ordered Sn0.75Ge0.25Br2 in R-3m, #166 was studied in HSE06, where its theoretical layer band gap equals 2.90 eV.

Within HSE06, Cd(NO3)(OH)·H2O in Pbca is found to have a theoretical layer band gap of 5.42 eV.

Within HSE06, Co2VS3 in P21/m, #11 is found to have a theoretical layer band gap of 1.08 eV.

Within HSE06, MoTe3 in P21/c, #14 is found to have a theoretical layer band gap of 0.56 eV.